Computed values

Zn<sub>2</sub>GeS<sub>4</sub> (space group I-42m), negative charge carriers (e⁻) by HSE06 + SOC → thermopower S with 1e+18 carriers/cm³ at 600 K -519 μV K⁻¹, thermopower S with 1e+19 carriers/cm³ at 600 K -331 μV K⁻¹, thermopower S with 1e+20 carriers/cm³ at 600 K -196 μV K⁻¹, thermopower S with 1e+21 carriers/cm³ at 600 K -103 μV K⁻¹
SrYO(BO<sub>3</sub>) (space group Pnma), negative charge carriers (e⁻) by r2SCAN + SOC → thermopower S with 1e+18 carriers/cm³ at 600 K -516 μV K⁻¹, thermopower S with 1e+19 carriers/cm³ at 600 K -321 μV K⁻¹, thermopower S with 1e+20 carriers/cm³ at 600 K -146 μV K⁻¹, thermopower S with 1e+21 carriers/cm³ at 600 K -59 μV K⁻¹
Cu<sub>2</sub>TiTe<sub>3</sub> (space group C2/m), negative charge carriers (e⁻) by r2SCAN + SOC (remark: The undoped crystal's own electrons and holes change the coefficient by 10 μV/K or more up to 10²⁰ per cm³ at 300 K, up to 10²⁰ at 600 K and up to 10²¹ at 900 K, and the second set's often at heavier doping and lower temperature too. Those values, of which some even have their sign reversed, hang on the overlap, and on giving electrons and holes the same relaxation time. r2SCAN can close a real gap. HSE06 gives these bands a gap of 0.32 eV) → thermopower S with 1e+18 carriers/cm³ at 600 K 19 μV K⁻¹, thermopower S with 1e+19 carriers/cm³ at 600 K 13 μV K⁻¹, thermopower S with 1e+20 carriers/cm³ at 600 K -50 μV K⁻¹, thermopower S with 1e+21 carriers/cm³ at 600 K -53 μV K⁻¹
Mg<sub>3</sub>V<sub>2</sub>O<sub>8</sub> (space group Cmce), negative charge carriers (e⁻) by HSE06 + SOC (remark: The electrons are so heavy that they may hop rather than move in bands, which the calculation assumes) → thermopower S with 1e+18 carriers/cm³ at 600 K -823 μV K⁻¹, thermopower S with 1e+19 carriers/cm³ at 600 K -624 μV K⁻¹, thermopower S with 1e+20 carriers/cm³ at 600 K -426 μV K⁻¹, thermopower S with 1e+21 carriers/cm³ at 600 K -230 μV K⁻¹
In<sub>3</sub>SiF<sub>7</sub> (space group Cm), negative charge carriers (e⁻) by r2SCAN + SOC → thermopower S with 1e+18 carriers/cm³ at 600 K -612 μV K⁻¹, thermopower S with 1e+19 carriers/cm³ at 600 K -414 μV K⁻¹, thermopower S with 1e+20 carriers/cm³ at 600 K -221 μV K⁻¹, thermopower S with 1e+21 carriers/cm³ at 600 K -72 μV K⁻¹
ordered BaSe<sub>0.5</sub>S<sub>0.5</sub> (space group R-3m), negative charge carriers (e⁻) by r2SCAN + SOC → thermopower S with 1e+18 carriers/cm³ at 600 K -591 μV K⁻¹, thermopower S with 1e+19 carriers/cm³ at 600 K -393 μV K⁻¹, thermopower S with 1e+20 carriers/cm³ at 600 K -204 μV K⁻¹, thermopower S with 1e+21 carriers/cm³ at 600 K -65 μV K⁻¹
HgAs2 (space group P-3m1), electrons by r2SCAN + SOC (remark: The undoped crystal's own electrons and holes change the coefficient by 10 μV/K or more up to 10¹⁸ per cm³ at 300 K, up to 10¹⁹ at 600 K and up to 10²⁰ at 900 K, and the second set's often at heavier doping and lower temperature too. Those values hang on the gap, and on giving electrons and holes the same relaxation time. r2SCAN usually makes a gap too narrow. HSE06 gives these bands a gap of 0.26 eV) → thermopower S with 1e+18 carriers/cm³ at 600 K -84 μV K⁻¹, thermopower S with 1e+19 carriers/cm³ at 600 K -194 μV K⁻¹, thermopower S with 1e+20 carriers/cm³ at 600 K -180 μV K⁻¹, thermopower S with 1e+21 carriers/cm³ at 600 K -68 μV K⁻¹
Ba<sub>2</sub>NBr (space group R-3m), hole transport by HSE06 + SOC → thermopower S with 1e+18 carriers/cm³ at 600 K 773 μV K⁻¹, thermopower S with 1e+19 carriers/cm³ at 600 K 575 μV K⁻¹, thermopower S with 1e+20 carriers/cm³ at 600 K 377 μV K⁻¹, thermopower S with 1e+21 carriers/cm³ at 600 K 186 μV K⁻¹